RPBE ΔSCF on r2SCAN+rVV10 geometries predicts that a surface W atom (bonded to 10 W, and to Cl and Hf of the adsorbate; 1.1 Å below the adsorbate-free surface's top heavy atom) beside the adsorbed product of the step HfCl4 → HfCl3* + Cl* on W(110), with half a layer of O in threefold hollows (2×1) (coverage 0.88 per nm²) (remark: its lab check passed, but had no case like this; the product may have lower forms) has a W 4f7/2 binding energy (referenced to the Fermi level, calibrated to one measured line) of 31.26 eV and a W 4f7/2 binding energy shift relative to the substrate peak of -0.13 eV.